DFT results

CoAgCu2 in No. 25, neutral Co_Cu (site 1 of 2), 32-atom supercell, referenced to the pure elements
functional: MACE-MPA-0 (machine-learned potential)
formation enthalpy: 0.24 eV

VTaC2 in No. 123
functional: DFT (PBEsol)
mean atomic volume: 10.0 Å³/atom

HgAg3 in Pm-3m, (111) surface, 7.1 Å film
functional: DFT (PBE)
DOS within ~0.2 eV of E_F: 0.274 states/eV per atom

c-BAs, (110)-oriented surface, 6.7 Å thick film
functional: DFT (PBEsol)
VBM depth below vacuum: 5.26 eV

PdPtTe2 in No. 12, (001)-oriented surface, 20.3 Å thick film
functional: DFT (PBE)
DOS within ~0.2 eV of E_F: 0.555 states/eV per atom

WC-type TaN, (11-20)-oriented surface, 8.8 Å thick film
functional: DFT (PBEsol)
work function φ: 4.51 eV
measured: TaN (phase not stated): work function 4.3 eV (film, approximate, gate metal)

2H-WTe2 in P63/mmc, sheet, 1 layer
functional: PBE+SOC
EA: 3.62 eV

Pb5S4Se in C2/m
functional: DFT (PBE)
E_f: -0.55 eV atom⁻¹